Calculated properties

1. tetragonal CaFH2Rb (P4/mmm), uniaxially strained by -0.8% along [100]: PET-MAD-S 1.6+D3(BJ) (machine-learned potential) V/N 17.6 Å³ per atom
2. hexagonal ordered W0.5Mo0.5S2 (P-6m2), -3% strain along [11-20], no Poisson relaxation: rev-vdW-DF2 E_strain 12.76 meV per atom, axial stress under uniaxial loading (tensile positive) -7.854 GPa
3. tetragonal O5PTa (P4/nmm), P = 10 GPa: HSE12s calculated band gap 5.60 eV
4. monoclinic S6Sn2Ti (C2/m): r2SCAN+rVV10 mh* (harmonic average over directions) 0.713 m0, polycrystalline shear modulus in the Voigt-Reuss-Hill approximation 22.26 GPa, Hill-averaged Young's modulus 55.37 GPa, isotropic Poisson ratio (VRH) 0.243